crystal  space group  method  minimum optical phonon frequency ω_min at the Γ point (imaginary modes negative) [cm-1]
Ag1 Cu1 Sn1  I4mm  DFT-r2SCAN  85.85